Computed values

## monoclinic SrCaPt$_2$Ga (C2, monoclinic)
WC results
remark: doubtful: it includes the strain energy of another functional's geometry
enthalpy of mixing ΔH$_{mix}$ from the Immm end members Ca$_2$Pt$_2$Ga and Sr$_2$Pt$_2$Ga: 8.287 meV atom⁻¹